Simulation summary

[v2-sregTM] CCr3N (Cmcm): mean density of states in a window of roughly ±0.2 eV centred on E_F = 0.942 states/eV per atom
[LDA] Sc5ZrIn4 (P4/mmm): mean density of states in a window of roughly ±0.2 eV centred on E_F = 0.851 states/eV per atom
[LDA] CoPd3 (I4/mmm), (100) surface, 7.6 Å film: mean density of states in a window of roughly ±0.2 eV centred on E_F = 1.558 states/eV per atom, near-E_F spin polarization = -64.71 %, highest spin moment of any atom = 2.077 μB
[vdW-DF3-opt2] YCu4Al2 (I4/mmm): mean density of states in a window of roughly ±0.2 eV centred on E_F = 0.383 states/eV per atom
[HSE] RhPdAs (P-62m), (10-10) surface, 16.7 Å film: mean density of states in a window of roughly ±0.2 eV centred on E_F = 0.204 states/eV per atom
[r²SCAN] Nb5Fe (Cmmm), (100) surface, 4.5 Å film: mean density of states in a window of roughly ±0.2 eV centred on E_F = 1.196 states/eV per atom, near-E_F spin polarization = 4.17 %, highest spin moment of any atom = 1.541 μB
[HSE] La6IrCo (R-3): mean density of states in a window of roughly ±0.2 eV centred on E_F = 0.778 states/eV per atom
[GGA-PBEsol] scandium manganese germanide ScMnGe (I4/mmm), (001) slab, 20.1 Å thick layer: mean density of states in a window of roughly ±0.2 eV centred on E_F = 0.832 states/eV per atom, near-E_F spin polarization = -37.86 %, highest spin moment of any atom = 1.900 μB
[HSE] intermetallic TiTa4Nb5 (P4/mmm): mean density of states in a window of roughly ±0.2 eV centred on E_F = 1.293 states/eV per atom
[MS2] Mg2Ga (P63/mmc): mean density of states in a window of roughly ±0.2 eV centred on E_F = 0.357 states/eV per atom
[r²SCAN] cobalt germanide Co3Ge2 (R-3m), (10-11) slab, 12.5 Å thick layer: mean density of states in a window of roughly ±0.2 eV centred on E_F = 0.604 states/eV per atom, near-E_F spin polarization = -24.88 %, highest spin moment of any atom = 1.888 μB
[r²SCAN] MoNi2 (Cmcm), (001) surface, 10.4 Å film: mean density of states in a window of roughly ±0.2 eV centred on E_F = 0.737 states/eV per atom
[HSE] chromium rhodium telluride CrRh2Te4 (C2/m), (001) slab, 17.8 Å thick layer: mean density of states in a window of roughly ±0.2 eV centred on E_F = 0.284 states/eV per atom, near-E_F spin polarization = 40.22 %, highest spin moment of any atom = 3.583 μB
[GGA-PBEsol] dinickel silicide (Ni2Si) (Pmmn), (010) slab, 5.6 Å thick layer: mean density of states in a window of roughly ±0.2 eV centred on E_F = 0.699 states/eV per atom
[HSE] intermetallic La2IrPd (Fm-3m): mean density of states in a window of roughly ±0.2 eV centred on E_F = 0.524 states/eV per atom, average Fermi velocity = 6.449 10⁵ m/s
[r²SCAN] Ca2Cu2Ga, (100) film, about 8 Å thick: mean density of states in a window of roughly ±0.2 eV centred on E_F = 0.438 states/eV per atom